DFT results

the reaction Rh(CH2CHCH2)(CO)2* + O* → Rh(CO)2* + CH2CHCH2O* on Rh(111) was studied in rev-vdW-DF2 (remark: the saddle is only one stage's, and another may be higher; DFT didn't follow the whole path), where its TS Rh···C distance (bond cleavage) equals 2.67 Å, its C-O bond length in the transition state (forming bond) equals 1.43 Å, its imaginary frequency of the transition state (magnitude, rigid slab) equals 126 cm^-1, its transition-state net Bader charge of the adsorbate equals -0.65 e and its ΔZPE‡ (forward) equals -0.05 eV.